{"compound": "ligand dissociation Ru(CH3C(CH)C(CH2)CH3)(CO)3* → Ru(CO)3* + CH3C(CH)C(CH2)CH3* on the (10-11) facet of Ru", "method": "optB88-vdW//rev-vdW-DF2", "remark": "this method puts whole depositions too far uphill; a ligand is bound by another atom than usual", "reaction energy (each species adsorbed separately) [eV]": -0.14}
{"compound": "the reaction NH2N* → NH2* + N* on Mo(111)", "method": "RPBE//rev-vdW-DF2", "remark": "not checked against measurements", "reaction energy (each species adsorbed separately) [eV]": -2.08}